Calculated properties

Within r²SCAN, Zr2TaCo3 (Cm, #8) (remark: doubtful) is found to have a density of states within about 0.4 eV of the Fermi level of 0.802 states/eV per atom, a spin polarisation near the Fermi level of -12.39 % and a largest spin moment on one atom of 1.587 μB.

ZnIn2Te4 (zinc indium telluride) (I-4, #82) (under an applied pressure of 6 GPa) was studied in r²SCAN, where its calculated smallest direct gap equals 1.260 eV. In the lab, ZnIn2Te4 (I-4) at ambient pressure shows a smallest direct gap of 1.87 eV (reflectivity).

Ni7Al2Ga2 (P-6m2, #187) was studied in PET-OMat-S (machine-learned potential), where its elastic constant C44 equals 32.36 GPa.

Within PBEsol, a 2D sheet of WTeSe6 is found to have a calculated band gap of 0.0 eV.

Ru2PtAgAl2 (P4mm, #99) was studied in PBE, where its density of states within about 0.2 eV of the Fermi level equals 0.481 states/eV per atom, its spin polarisation near the Fermi level equals 11.18 % and its largest spin moment on one atom equals 1.423 μB.

Within r2SCANh, ScInAlN3 (P3m1, #156) (+1% (0001) biaxial strain, out-of-plane dimension fixed) is found to have a calculated band gap of 2.8 eV.

delafossite copper aluminum dioxide (R-3m, #166) (+1.6% (0001) biaxial strain, out-of-plane dimension fixed) was studied in r²SCAN, where its mean electron effective mass equals 0.70 m_e.

Within SCAN, cubic perovskite europium(II) titanate (under an applied pressure of 12 GPa) is found to have a largest spin moment on one atom of 6.539 μB.

Within PBE, HgMgSeTe (Pmm2, #25) is found to have a volume of 32 Å³/atom.

Within PBEsol, a 2D sheet of LiSbSe2 (biaxially strained in plane by +1%) (remark: doubtful) is found to have a work function of 4.7 eV.

HfNbTi2O8 (C2/m, #12) was studied in WC, where its net magnetic moment equals 0.1 μB/atom.

Within r²SCAN, Ge4SSe3 (P4/mmm, #123) is found to have a volume of 21 Å³/atom.